{"compound": "Fe2Y2CSi2", "space_group": "No. 12", "system": "neutral Y antisite on the Fe site, 28-atom supercell", "method": "DFT-PBEsol", "electronic density of states near the Fermi level (within about 0.4 eV) [states/eV per atom]": 0.557}
{"compound": "SnInAu2(11-20) surface", "space_group": "No. 160", "system": "film thickness 7.9 Å", "method": "DFT (r2SCAN)", "remark": "doubtful: it includes the strain energy of another functional's geometry", "surface energy σ [J/m^2]": 0.57}
{"compound": "NiPt2Co", "system": "(100)-oriented slab, thickness ≈ 9 Å, indexed as {110} in the underlying tetragonal cell, Sn substituted for the outermost Pt", "method": "DFT (r2SCAN)", "remark": "doubtful", "work function [eV]": 4.37}
{"compound": "YHI2", "space_group": "No. 160", "method": "r2SCAN+D3(BJ)", "a [Å]": 3.985, "cell length c [Å]": 23.25, "crystal density [g cm⁻³]": 5.356, "mean nearest-neighbour (NN) spacing [Å]": 2.711, "mean bond length at the Y site for 3-fold coordination [Å]": 2.301}
{"compound": "Pd8Rh", "space_group": "No. 139", "system": "neutral interstitial H atom, 27-atom supercell", "method": "DFT (r2SCAN)", "maximum displacement of a host atom from its unrelaxed position [Å]": 0.023}
{"compound": "Ni2GeO4", "space_group": "Fd-3m", "system": "As substituting for Ge, 1 in 4", "method": "DFT-PBEsol", "net μ_spin per cell [μB]": 15.04, "largest single-site spin moment (m_max) [μB]": 1.522}
{"compound": "α-VBiPbO5", "system": "neutral vanadium vacancy defect, 32-atom simulation cell, with respect to the elemental phases", "method": "DFT (r2SCAN)", "E_form [eV]": 13.29}
{"compound": "SnTi8", "space_group": "No. 139", "system": "neutral Sn antisite on the Ti site (next to 2 Sn and 10 Ti), 27-atom supercell, Sn-rich conditions", "method": "BEEF-vdW", "remark": "doubtful: it includes the strain energy of another functional's geometry", "E_form [eV]": -0.40}